Within HSE06 (partly with r2SCAN force constants) + T-matrix and Boltzmann transport, Na replacing Al in sapphire (aluminum oxide) (charge state -2, free-carrier scattering neglected, defect concentration 1 × 10²⁰ cm⁻³, directionally averaged) (remark: the same calculation in r2SCAN missed its lab check on dopants that give free carriers) is found to have a κ_L (300 K, defect mass perturbation only) of 37.2 W/(m K).
A vacant N site next to C replacing N in wurtzite aluminum nitride (P6_3mc) (charge +3, spin 1/2, about Cs symmetry, nucleus: C with 4 Al at 1.89 to 2.08 Å, part of the defect and with the most spin) was studied in DD-PBE0 on HSE06 geometries, where its isotropic ¹³C hyperfine coupling constant equals 23.3 MHz, its b(¹³C) (where A∥ = a + 2b) equals 55.5 MHz and its integrated spin magnetization in the atom's Voronoi volume equals 0.639 electrons.
Within HSE06 ΔSCF on r2SCAN geometries, an O atom (neighbours Zn at 1.93 Å (which has 4 O), In at 2.04 Å (5 O), In at 2.20 Å (6 O)) in amorphous InGaZnO_x (In/Ga/Zn molar ratio 1/2/1) (no defects, quench #1) (remark: not checked against measurements; a learned potential made the glass) is found to have a ΔE_B(O 1s) with respect to the pristine-film O average of -0.53 eV.
Within PBEsol ΔSCF on r2SCAN geometries, F on O's site next to a vacancy of Mg in MgO (Fm-3m) (charge -1, atom: Mg with 5 O at 2.02 to 2.14 Å and 1 F at 2.18 Å, 2.2 Å from the defect) (remark: such values missed their lab check, which had only other elements; the frozen core may make Mg's shifts 10 to 20% too large) is found to have a Mg 2p core-level binding energy shift from the defect-free crystal of 0.00 eV.
the Σ9 (111)/(-1-15)[1-10] asymmetric tilt grain boundary in rock-salt HfN was studied in RPBE (remark: not checked against measurements; a lower structure may exist), where its specific grain boundary energy equals 1.470 J/m².
The etch step (*Si)SiCl3 → *SiCl + SiCl2(g) (SiCl2 leaving; once the site has reacted with 2 HCl) on Si(111), with one H on each top Si atom (1.15 nm² cell) was studied in HSE06-D3(BJ)//r2SCAN+rVV10 with a ωB97M-V cluster correction (remark: not checked against measurements), where its ΔE_rxn (to adsorbed products) equals 1.26 eV.
Within r2SCAN+rVV10, HexSH adsorbed on hydroxylated anatase TiO2(001), with 4.7 terminal OH per nm² (adsorbed without dissociation, 0.78/nm²) (remark: the real surface's reconstruction is left out) is found to have a deformation energy of the substrate of 0.35 eV, an adsorbate deformation energy of 0.04 eV, an interaction energy between the deformed adsorbate and the deformed surface of -1.31 eV and a nonlocal dispersion contribution to the adsorption energy of -0.52 eV.
Within PBEsol (partly with r2SCAN force constants) + T-matrix and Boltzmann transport, Sc replacing C in 4H-silicon carbide (4H phase, 1×10²⁰ cm⁻³ of off-center Sc_C(h) in the +1 charge state, akin to a vacancy-interstitial complex, without electron-phonon scattering, orientationally averaged) (remark: the same calculation in r2SCAN missed its lab check on dopants that give free carriers; from a small supercell, whose images affect the defect strongly) is found to have a κ_L (300 K, defect mass perturbation only) of 270 W/(m K).
dissociation of adsorbed C2H2 into 2 adsorbed CH on the Si-terminated Mo3Si(110) surface was studied in optB88-vdW//rev-vdW-DF2 (remark: not checked against measurements), where its Δ_rE for separately adsorbed species equals 0.40 eV.
Chemical (antisite) disorder in Mo3Al (Pm-3n) (LRO parameter 0.75, ordered = 1, random = 0) was studied in r2SCAN on PBEsol geometries, where its Fermi-level DOS per atom equals 0.53 states/(eV atom) and its E − E_perfect per atom equals 0.112 eV per atom.
The reaction O-H* + AlH3(NMe3) → O-AlH2(NMe3)* + H2 (AlH3(NMe3) = trihydrido(trimethylamine)aluminium) on methylated amorphous SiO2 (a model of SiOCH), with 2.8 Si-CH3 and 1.4 OH per nm² (1.45 nm² cell, gas at 10 Pa) was studied in transition-state theory on HSE06-D3(BJ)//r2SCAN+rVV10 (remark: not checked against measurements; one patch of a glass that a learned potential made; the slab may have a lower form), where its lg(k_des/s⁻¹) for gaseous product desorption, T = 250 °C equals 13.0.
Within harmonic transition-state theory on r2SCAN+rVV10//rev-vdW-DF2, CH3CN(a) → CH2CN(a) + H(a) on CoAl(110)-Al/Co (remark: the same calculation in rev-vdW-DF2 missed its lab check on barriers; the slab's lower magnetic state isn't used) is found to have a log10(k_1/s⁻¹), forward step, T = 200 °C of -1.7, a log10(k_1/s⁻¹), forward step, T = 300 °C of 0.8, a log10(k_1/s⁻¹), forward step, T = 400 °C of 2.6, a lg(k_rev/s⁻¹) at 300 °C, site-normalised, unit coverages of 3.6 and a log10 of the reaction probability per incident gas molecule at 300 °C of 0.0.
A native O interstitial next to a native O interstitial in ordered Hf0.5Zr0.5O2 (Pc) (polar orthorhombic phase, Hf and Zr in alternate (001) planes, charge -1, spin 1/2, about C1 symmetry, nucleus: O with 1 Zr at 2.06 Å and 2 Hf at 2.07 to 2.18 Å, 2.55 Å from the atom with the most spin) was studied in HSE06 (remark: this charge is never the stable one), where its ¹⁷O isotropic hyperfine coupling constant equals -5.16 MHz, its anisotropic ¹⁷O hyperfine coupling constant b (A∥ = a + 2b) equals -4.55 MHz, its eQV_zz/h at the ¹⁷O nucleus equals 1.80 MHz, its asymmetry parameter η equals 0.59, its integrated spin magnetization in the atom's Voronoi volume equals 0.024 electrons and its local s-channel spin population (PAW-sphere projection) equals 0.001 electrons.
Within r²SCAN, the Σ55 (9-52)[11-2] symmetric tilt grain boundary in bcc Mo (remark: this method missed its lab check) is found to have an interfacial energy of the grain boundary of 2.218 J/m² and a V_xs/A of 0.28 Å.
Within PBE0-D3(BJ)//ωB97X-D3(BJ), the gas-phase dissociative ionization e⁻ + InMe2(OPh) → InMe(OPh) + CH3⁺ + 2 e⁻ (remark: not checked against measurements) is found to have a 0 K thermochemical limit for the reaction of 12.56 eV.
V_Si near the SiO2/Si(110) interface (on the Si side, 6.7 Å from interface 1, site with 4 Si nearest neighbors, Fermi level at the Si valence band maximum, Si reservoir) was studied in r²SCAN (remark: one site in one model; not checked against measurements), where its formation energy for a defect charge of +1 equals 3.95 eV, its formation energy for a defect charge of 0 equals 4.00 eV and its formation energy for a defect charge of -1 equals 4.49 eV.
Within ωB97X-D3(BJ), gaseous CrMe2 (name: dimethylchromium) is found to have a Hirshfeld charge of the chromium atom of 0.51 e, a Hirshfeld fragment charge per coordinated methyl group of -0.25 e, a net Hirshfeld spin population at the Cr site of 4.01 and an unpaired spin population on each methyl ligand from Hirshfeld analysis of -0.01.
Within HSE06, Y replacing Si in ordered Ge0.25Si0.75 (P-4m2) (ordered alloy, host site 2g (neighbors: 2 × Si, 2 × Ge, ⟨d⟩ = 2.38 Å)) (remark: a further charge may be stable; this method missed its lab check) is found to have a most positive stable charge state of 1 e and a lowest stable net charge of -1 e.
A Ga atom (bonded to 4 O; 3.76 Å from the defect) at an O vacancy holding two H (charge +2; as one H on metal and a hydroxyl; the missing O was bonded to 1 In and 3 Zn; nearest metals Zn at 1.9 Å, In at 1.9 Å, Zn at 2.0 Å, Zn at 3.1 Å and Zn at 3.2 Å) in underdense amorphous InGaZnO4 of density 4.75 g/cm³ was studied in HSE06 on r2SCAN geometries (remark: such values missed their lab check; a learned potential made the glass), where its C_Q (e²qQ/h) of ⁷¹Ga equals -8.0 MHz.
The reaction O-H* + BuCN → O-(BuCN·H)* (BuCN = pentanenitrile) on amorphous HfO2 with 6.7 OH per nm² (1.19 nm² cell, gas at 10 Pa) was studied in transition-state theory on r2SCAN+rVV10 (remark: this method missed its lab check on sticking probabilities; one patch of a glass that a learned potential made; the product can fall back, so it assumes a further step that takes 1 s), where its log10 of the site-normalised net rate (s⁻¹) at 150 °C, parallel reactions not considered equals -4.8, its log10 of the site-normalised net rate (s⁻¹) at 250 °C, parallel reactions not considered equals -4.8, its log10 of the site-normalised net rate (s⁻¹) at 350 °C, parallel reactions not considered equals -6.4 and its log10 of the site-normalised net rate (s⁻¹) at 450 °C, parallel reactions not considered equals -7.7.
The reaction [C4H9S]* + HfCl4 → Cl* + [C4H9S]HfCl3 at a full inhibitor layer of butanethiol (bound by BuSH + OH* → C4H9S* + H2O; 5.7 per nm²), less one molecule per cell, on wz-CoO(0001) with 5.7 bridging OH nm⁻², as a model of the native oxide on cobalt (in-plane cell area 1.40 nm²) was studied in r2SCAN+rVV10 (remark: not checked against measurements), where its overall reaction energy, separated reactants to separated products equals 1.08 eV.
Within RPBE on r2SCAN+rVV10 geometries, a shorted capacitor of monoclinic (P21/c) Hf0.5Zr0.5O2 (001) between Ti-ended TiN(111) electrodes (8 cation planes thick, ordered alloy, clamped to the polar phase's lattice, twofold axis a along the polar phase's long axis, rock-salt TiN strained to fit the film, abrupt single-domain model) (remark: the same calculation in HSE06 missed its lab check) is found to have an electron barrier height averaged over both interfaces of 0.45 eV and a hole barrier height averaged over both interfaces of 3.50 eV.
Within HSE06 on r2SCAN geometries, Al on Ga's site at the threading mixed (a+c) dislocation in GaN (P63mc) (Burgers vector 1/3⟨11-23⟩, line along [0001], glide plane (1-100), lowest core structure found, one defect per 10.4 Å of line) (remark: the same calculation in r2SCAN missed its lab check in Si; may not be converged with the cell's size) is found to have a binding energy to the dislocation in charge state 0 (positive = attractive) of 0.15 eV.
tetragonal (P4mm) BaTiO3(001) sandwiched between short-circuited Au(001) electrodes (17 cation planes thick, ending in TiO2, fcc Au strained to fit the film, abrupt single-domain model) was studied in r2SCAN+rVV10 (remark: not checked against measurements; carriers spilled into the film in r2SCAN+rVV10, so barriers and fields reflect a pinned band edge, not the interface), where its out-of-plane polarization ratio P_mid-film/P_bulk equals 58 %.
Co migration by the vacancy mechanism in ZrN (Fm-3m) (on N's site, paired with a vacancy of N, rich limits set by the pure elements or spontaneous vacancies, ignoring other compounds) was studied in r²SCAN (remark: this method missed its lab check; diffusion in real samples may be far faster), where its Zr-rich activation energy for diffusion via equilibrium vacancies equals 2.96 eV and its N-rich activation energy for diffusion via equilibrium vacancies equals 5.18 eV.
Within PBE0-D3(BJ)//ωB97X-D3(BJ), gaseous MoMeCl4 (name: tetrachloro(methyl)molybdenum) (remark: not checked against measurements) is found to have a VIE of 8.84 eV, a first adiabatic ionization energy (cation relaxes to a rearranged structure) of 8.02 eV, a VEA of 3.19 eV, an electron affinity E(optimized neutral) − E(optimized anion) of 3.63 eV and a first VDE of the corresponding monoanion of 3.80 eV.
the reaction Al(acac)(CH3)* → Al(acac)* + CH3* on Rh(111) (acac: acetylacetonate) was studied in RPBE//rev-vdW-DF2 (remark: this method puts whole depositions too far uphill), where its Δ_rE for separately adsorbed species equals -0.34 eV.
Within r2SCAN+rVV10, one gold atom on an unsupported 1H-phase WS2 monolayer with one sulfur vacancy on the upper side (relaxed adsorption geometry, approach from above, periodic sheet of 80 atoms) is found to have a HOMO level, with the atom-side vacuum level as zero of -4.62 eV and an E_LUMO − E_vac (atom side) of -4.30 eV.
Within r2SCAN+rVV10, the reaction Mo(PhEt)2 → Mo(PhEt)* + PhEt (Mo(PhEt)2 = bis(ethylbenzene)molybdenum) at a full inhibitor layer of butanal (bound by butanal → C4H8O*; 0.9 per nm²) on amorphous Si3N4 film surface with NH2 and NH site densities of 4.3 and 4.3 nm⁻², respectively (in-plane cell area 1.16 nm²) (remark: not checked against measurements; its edge-sharing tetrahedra may be unusually reactive; one patch of a glass that a learned potential made; the separated products may be too high; the slab has a lower form) is found to have an overall reaction energy, separated reactants to separated products of 1.49 eV.
Within LAK on r2SCAN geometries, a Ga atom (bonded to 4 O at 1.79 to 1.88 Å) in amorphous InGaZnO_x (In/Ga/Zn molar ratio 2/2/1) (no defects, quench #5) (remark: such values missed their lab check; a learned potential made the glass; the sign means little, as η is near 1) is found to have a C_Q (e²qQ/h) of ⁷¹Ga of -17.8 MHz.
an isolated neutral B–Y atom pair (B → Y (at rest), vs. E_lab, classical scattering on the repulsive part of V(r), lowest state found) was studied in scalar-relativistic r2SCAN (remark: not checked against measurements), where its cross-section for nuclear stopping at an energy of 112 eV equals 52.4 eV Å², its cross-section for nuclear stopping at an energy of 336 eV equals 87.5 eV Å², its cross-section for nuclear stopping at an energy of 1122 eV equals 129 eV Å² and its cross-section for nuclear stopping at an energy of 3365 eV equals 161 eV Å².
Within RPBE//rev-vdW-DF2, the reaction (EtCp)* → cyclo[C(CHCH3)CHCHCHCH]* + H* on Ru(10-11) is found to have an activation energy from the adsorbed reactant of 0.06 eV.